Calculated properties

FrLuS2, film with its surfaces parallel to the (11-20) planes, about 8 Å thick (on the ordered crystal's own axes), with K for the outermost Fr / HSE06 hybrid DFT / computed VBM–CBM gap 3.17 eV
orthorhombic RuB2(100) surface [Pmmn], 14.3 Å film / DFT (PBEsol) / vacuum work function 5.10 eV
monoclinic In3GaTeSeS2 [Pm] / TASK / hole effective mass (harmonic mean over directions) 0.537 m₀
trigonal Ta2WMoSe8 [P3m1] / DFT-LDA / mean density of states in a window of roughly ±0.4 eV centred on EF 0.363 states/eV per atom
tetragonal CaZn2Si2 [I4/mmm] / vdW-DF3-opt2 (remark: doubtful: it includes the strain energy of another functional's geometry) / E_form -0.30 eV/atom
MgSeO4 [I-4], (100) surface, 13.5 Å film / r2SCAN meta-GGA / γ_surf 0.42 J/m^2
cubic NbCo4Au [F-43m], neutral niobium on the gold site, 24-atom cell / r²SCAN+rVV10 / mean density of states in a window of roughly ±0.4 eV centred on EF 0.914 states/eV per atom / electron spin polarization in an energy window around EF -33.56 % / total spin magnetic moment of the cell 26.68 μB / largest single-site spin moment (m_max) 1.837 μB
tetragonal Sc4FeIn3 [P4/mmm] / DFT (PBEsol) / average volume per atom 19.8 Å3/atom